First-principles data

Calculations on Ag1 F6 La1 Zn1 [P42nm, #102] with DFT (r2SCAN) yield a formation energy of -3.00 eV/atom.